{"formula": "ScAl", "sg": "Pm-3m", "case": "0.2 at.% excess Al", "xc": "RPBE + dilute-defect thermodynamics", "remark": "the same calculation in r2SCAN missed its lab check on diffusion in compounds; a lower path may exist", "Ea = E_f + Em for diffusion by the Sc interstitial mechanism at 300 °C, effective value [eV]": 5.18}